First-principles data

1. half-Heusler SnInLi, point defect Ge(In), 1 out of 8: PBEsol (remark: doubtful: it includes the strain energy of another functional's geometry) substitution energy 0.7 eV
2. MoSi2C3 in P3m1, Al substituting for Si (site 2 of 4), 1 in 16: PET-OMat-S (machine-learned potential) substitution energy 0.6 eV
3. PbCdTi2 in No. 47, point defect Mg(Cd), 1 out of 8: WC (remark: doubtful: it includes the strain energy of another functional's geometry) substitution energy 0.2 eV
4. GeSi3 in R3m, Ga substituting for Ge (site 2 of 4), 1 in 12: PBEsol (remark: doubtful) substitution energy 0.6 eV
5. Si5GeN8 in Pm, C substituting for N (site 5 of 8), 1 in 16: SevenNet-0 (machine-learned potential) substitution energy 3.3 eV
6. ordered Zr0.5Ti0.5PtSi in No. 31, point defect Ga(Si) (next to 4 Pt, 3 Ti and 2 Zr), 1 out of 8: PBE (remark: doubtful: it includes the strain energy of another functional's geometry) substitution energy 0.8 eV
7. Ge3C in No. 164, point defect Sb(Ge) (next to 4 Ge), 1 out of 24: LDA (remark: doubtful: it includes the strain energy of another functional's geometry) substitution energy 1.5 eV
8. SnTiSe4 in No. 164, point defect Nb(Ti), (0001)-oriented, in-plane biaxial strain of +1%, 1 of 4 sites doped: PBE+D3(BJ) substitution energy 1.0 eV